DFT results

DFT (LDA) run on O4 Pt1 Sr2 in Cmmm, No. 65 finished: computed smallest valence-to-conduction band gap at the same k-point = 0.968 eV
M11 run on Sc6WO12 in R-3, at 3 GPa finished: computed smallest valence-to-conduction band gap at the same k-point = 10.35 eV